Computed values

With HISS, we obtain for a silicon dangling bond back-bonded to three silicon atoms near the interface of Si2N2O with Si(001) (1.0 Å into the Si from interface 2, total charge +1, reaction: Si-H → bare Si + H in a nearby bond) (remark: one path at one site in one model; the products have a lower arrangement; the same calculation in HSE06 missed its lab check) an energy of the final state relative to the neutral passivated site alone and a hole at the valence edge of Si of 1.53 eV.

Calculations on O-doped stepped Ru(10-15) (one dopant atom on the Ru site 0.8 Å below the surface) (oxygen relaxes away from the ideal site) with rev-vdW-DF2 (remark: this method missed its lab check on pure metals; metastable, as the impurity lies lower away from the site) yield a ΔE for host + H2O(g) → host with O replacing one Ru + H2(g) + Ru(s) of 1.26 eV and a seg. energy (ref. like site at depth 3.9 Å, negative favors this site) of -2.36 eV.

With rev-vdW-DF2, we obtain for the elementary step COH* + * → OH* + C* on Ir(111) (remark: not checked against measurements) a surface reaction energy ΔE, each adsorbate in its own cell of 0.81 eV.

With B2GP-PLYP-D3(BJ)//ωB97X-D3(BJ), we obtain for the gas-phase ion-pair formation e⁻ + WCl5(OEt) → WCl5⁻ + OEt⁺ (rearranged) + e⁻ (remark: not checked against measurements) a 0 K thermochemical limit for the reaction of 6.15 eV.

Calculations on adsorbed Al(CH3)2Cl on Rh(211) with detailed balance with unit sticking on r2SCAN+rVV10//rev-vdW-DF2 (remark: the same calculation in rev-vdW-DF2 missed its lab check on binding energies; some starts fell apart, so it may be short-lived; the slab's lower magnetic state isn't used) yield a log10 of the rate constant for desorption in s⁻¹ at 200 °C of -12.8, a log10 of the rate constant for desorption in s⁻¹ at 300 °C of -7.6 and a log10 of the rate constant for desorption in s⁻¹ at 400 °C of -4.0.

Calculations on CH3_ads → CH2_ads + H_ads on aluminum-terminated theta-phase CuAl2(001) with rev-vdW-DF2 (remark: not checked against measurements) yield a surface reaction energy ΔE, each adsorbate in its own cell of -0.02 eV.

Calculations on the band of the symmetric W-O stretch of O bonded to three W (8 modes per cell) on W(110), with half a layer of O in threefold hollows (2×1) (1.1 nm² cell) with rev-vdW-DF2 (remark: such values missed their lab check in r2SCAN+rVV10) yield an intensity-weighted centroid of the harmonic frequencies of 582 1/cm.

With DFT-LDA, we obtain for Lu-doped monoclinic ZrO2 (P21/c) with Lu on 18.8% of cation sites and charge-compensating vacancies on 4.69% of O sites (stress-free, Zr26Lu6O61 SQS supercell, one configuration) (remark: not checked against measurements; the monoclinic phase is strongly distorted) a calculated energy gap (counting any defect levels) of 3.64 eV.

With GGA-PBEsol, we obtain for zirconium digermanide [Cmcm, #63] (r2SCAN-optimized geometry with lattice parameters c < a < b) a G/A (ballistic) across (111) of 0.336 ×10¹⁵ S/m².

Calculations on an O atom (bonded to 2 Ga and 1 Zn; 2.72 Å from the defect) at an O vacancy holding two H (charge 0; as two H on metals; the missing O was bonded to 1 In and 2 Ga; nearest metals Ga at 1.8 Å, In at 2.1 Å, Ga at 2.5 Å, Zn at 3.3 Å and Ga at 3.4 Å) in amorphous In-Ga-Zn-O (In:Ga:Zn = 2:3:1) with r²SCAN (remark: such values missed their lab check; a learned potential made the glass) yield an oxygen-17 quadrupolar coupling C_Q of 5.58 MHz and a ηQ of 0.51.

Calculations on Zn and Si co-doped wurtzite GaN (16.7% and 16.7% of cation sites, respectively) ((0001)-oriented film at -2% biaxial strain, single Ga32Zn8Si8N48 special quasirandom structure, monodomain) with GGA-PBEsol (remark: not checked against measurements) yield an e33 piezoelectric coefficient of 0.50 C/m2, an e31 piezoelectric coefficient of -0.63 C/m2, an e15 piezoelectric coefficient of -0.39 C/m2 and a substrate-clamped piezoelectric coefficient (e31,f) of -0.76 C/m2.

With r²SCAN, we obtain for the point defect Al_Si in β-silicon nitride a no. of unpaired e⁻ (charge 0) of 1, a no. of unpaired e⁻ (charge -1) of 0.0 and an Al site-projected magnetic moment inside the PAW augmentation sphere, defect charge 0 of -0.01 μ_B.